- RuCuAl4 [P21/m, No. 11], -1.5% uniaxial strain along [001]: DFT (PBEsol) (remark: doubtful) mean transverse strain 0.537 %